Formula & Case & Method & Remark & TS energy vs. gas-phase reactant [eV] \\
\hline
surface reaction SiH3CH3(a) → CH3(a) + SiH3(a) on Si-terminated TaSi2(10-12) with Br preadsorbed at 7.9 atoms nm⁻² & supercell area of 1.53 nm² & rev-vdW-DF2 & this method missed its lab check on clean surfaces' barriers; the layer has a lower arrangement that the search missed; the surface itself rearranges; the layer rearranges into a higher form than its reference, and a lower one may exist; may include a further rebuilding of the surface & 3.64 \\